Calculated properties

wurtzite aluminum nitride (P6$_{3}$mc, No. 186), Va$_{\mathrm{N}}$–Y$_{\mathrm{Al}}$ pair, charge -1, spin 1, about Cs symmetry, nucleus: Al with 3 N at 1.90 to 1.95 Å, 2.91 Å from the atom with the most spin, mean of 2 alike / r²SCAN on HSE06 geometries (remark: the ground state is unsure) / quadrupole coupling eQVzz/h of ²⁷Al: -4.40 MHz / net spin on the atom (in its Voronoi cell): 0.266 electrons
corundum (alumina), Zn$_{\mathrm{Al}}$–Ge$_{\mathrm{Al}}$ pair, charge -1, spin 1/2, about C3 symmetry, nucleus: Al with 6 O at 1.83 to 2.00 Å, 3.46 Å from the atom with the most spin, mean of 3 alike / PBEsol on HSE06 geometries (remark: this charge is never the stable one) / quadrupole coupling eQVzz/h of ²⁷Al: 2.16 MHz / net spin on the atom (in its Voronoi cell): 0.003 electrons